First-principles data

1. InGaZnO4 (amorphous, quench rate = 270 K/ps), In atom (neighbours O at 2.07, 2.10, 2.16 and 2.17 Å; H at 1.78 Å; nearest metal Zn at 3.14 Å; 1.78 Å from the defect) at an O vacancy holding one H (charge +1; as H on metal; the missing O was bonded to 2 In, 1 Ga and 1 Zn; nearest metals In at 2.0 Å, Zn at 2.2 Å, In at 2.8 Å, Ga at 3.3 Å and Ga at 3.5 Å): r2SCAN ΔSCF (remark: not checked against measurements; a learned potential made the glass; includes a lasting rearrangement of the glass; without the cell's charged background, about 0.2 eV higher per unit of positive charge) core-level In 3d binding-energy shift (relative to its element's mean in the defect-free film) 0.03 eV